Crystal; Space group; Functional; Result
Ga3Ni13Ge6; #152; r²SCAN; "Ge 4s orbital occupancy per atom 1.5; EF-referenced center of mass of the occupied Ge 4s partial DOS -9.78 eV; Ge 4p orbital occupancy per atom 3.0; EF-referenced center of mass of the occupied Ge 4p partial DOS -4.66 eV"
In3Pt2Sc3; #189; r²SCAN; "In 5p orbital occupancy per atom 2.4; EF-referenced center of mass of the occupied In 5p partial DOS -2.85 eV"
Ca3Te2Se; #164; r2SCAN+rVV10; "Te 5s orbital occupancy per atom 1.8; centre of gravity of the occupied Te 5s states with respect to the top of the valence band -10.10 eV; Te 5p orbital occupancy per atom 5.4; centre of gravity of the occupied Te 5p states with respect to the top of the valence band -1.64 eV; Se 4p orbital occupancy per atom 5.4; centre of gravity of the occupied Se 4p states with respect to the top of the valence band -2.21 eV"
Np3CaRb4O12; #229; r2SCAN+U; "O 2p orbital occupancy per atom 4.7; centre of gravity of the occupied O 2p states with respect to the top of the valence band -1.84 eV"